We ran vdW-DF-cx on a Sn_i⁰ center in ZnSn2 (Fm-3m, #225) (24 atoms per supercell) (remark: doubtful) and found that its N(E) within ~0.4 eV of E_F is 0.456 states/eV per atom.
When Mo2WPt6Ni3 (Cmmm, #65) is calculated with rev-vdW-DF2, the N(E) within ~0.4 eV of E_F is 1.121 states/eV per atom.
When an Ag_Pd center in PdAl2 (Fm-3m, #225) (1 in every 8 substituted) is calculated with WC, the N(E) within ~0.4 eV of E_F is 0.388 states/eV per atom.
When a Pd_Cu center in L12 Au3Cu (1 in every 8 substituted) is calculated with r2SCAN+rVV10, the N(E) within ~0.4 eV of E_F is 0.278 states/eV per atom.
We ran MS-PBEl on InAl3B4As8 (Cm) and found that its N(E) within ~0.4 eV of E_F is 0.079 states/eV per atom.
We ran PBEsol on a Sn_Al center (site 1 of 2) in Sc9Al3O2 (P-3m1, #164) (1 in every 6 substituted) and found that its N(E) within ~0.4 eV of E_F is 0.857 states/eV per atom.
We ran WC on Ti4PdAu (P4/mmm, #123) and found that its N(E) within ~0.4 eV of E_F is 0.785 states/eV per atom.
We ran r2SCAN on an O_i⁰ center in Hf10In3Sb3 (P-62m, #189) (32 atoms per supercell) and found that its N(E) within ~0.4 eV of E_F is 0.540 states/eV per atom.
We ran HSE06 on TaPd (P4/nmm, #129) and found that its N(E) within ~0.4 eV of E_F is 0.397 states/eV per atom.
When a N_C center (next to 2 Hf and 4 Zr) in Hf5Zr2C7 (I4/mmm, #139) (N doping level: 14.3%) is calculated with PBEsol, the N(E) within ~0.4 eV of E_F is 0.155 states/eV per atom.
When an O_Se center (site 3 of 4) in 4H(a)-tantalum diselenide (O doping level: 3.12%) is calculated with HSE06+D3(BJ) (remark: doubtful: the cells may differ in a second way, such as a distortion that only some of them made, so their differences needn't come from the stated change), the N(E) within ~0.4 eV of E_F is 0.484 states/eV per atom.
We ran r2SCAN+rVV10 on a Ga_Co center in V6MnCo (P4/mmm, #123) (1 in every 4 substituted) and found that its N(E) within ~0.4 eV of E_F is 0.933 states/eV per atom.
When a V_Si⁰ center (site 6 of 6) in SnSi3C (R3m, #160) (40 atoms per supercell) is calculated with HSE03, the N(E) within ~0.4 eV of E_F is 0.119 states/eV per atom.
When a P_As center (next to 6 Zr) in HfZrSbAs (P-3m1, #164) (1 in every 8 substituted) is calculated with r2SCAN, the N(E) within ~0.4 eV of E_F is 0.292 states/eV per atom.
When a Vac_S⁰ center in V2S (P4/nmm, #129) (24 atoms per supercell) is calculated with rVV10, the N(E) within ~0.4 eV of E_F is 0.815 states/eV per atom.
When a Vac_Pd⁰ center (site 3 of 5) in VCrPd14 (P4/mmm, #123) (32 atoms per supercell) is calculated with HSE12s, the N(E) within ~0.4 eV of E_F is 0.463 states/eV per atom, the spin polarization near the Fermi level is 47.93 % and the maximum atom-resolved spin moment is 3.745 μB.
When a neutral Ca vacancy (next to 6 Ag and 12 Zn) in Ca2Ag5Zn5 (Pmmm) (24-atom cell) is calculated with r2SCAN+rVV10, the N(E) within ~0.4 eV of E_F is 0.403 states/eV per atom.
When a Sb_Ge center in Hf3GeN2 (P6_3/mmc, #194) (Sb doping level: 25%) is calculated with HSE06, the N(E) within ~0.4 eV of E_F is 0.273 states/eV per atom.
We ran OFR2 on a V_W⁰ center (site 3 of 3) in TaW3Se7Te (P3m1, #156) (48 atoms per supercell) and found that its N(E) within ~0.4 eV of E_F is 0.446 states/eV per atom.
We ran r2SCAN on HfZrZn4 (F-43m, #216) and found that its N(E) within ~0.4 eV of E_F is 0.921 states/eV per atom.
When La3Pt2In3 (P-62m, #189) is calculated with optB88-vdW, the N(E) within ~0.4 eV of E_F is 0.650 states/eV per atom.
We ran r2SCAN on an Al_Sb center in SnSb3 (R-3m, #166) (1 in every 24 substituted) and found that its N(E) within ~0.4 eV of E_F is 0.339 states/eV per atom.
We ran r2SCAN on MgY3C (Pm-3m, #221) and found that its N(E) within ~0.4 eV of E_F is 0.912 states/eV per atom.
We ran r2SCAN on YCo2In (Pmma, #51) and found that its N(E) within ~0.4 eV of E_F is 0.691 states/eV per atom, its spin polarization near the Fermi level is -33.24 % and its maximum atom-resolved spin moment is 1.888 μB.